Computed values

C4Hf6N3Nb (space group R3m), biaxial ε∥ = -1%, (11-20) plane; DFT-PBEsol; volume per atom: 11.6 Å³/atom